First-principles data

Q: What does r²SCAN give for B2MoW (I4_1md)?
A: The net spin moment is 0.00 μ_B/atom.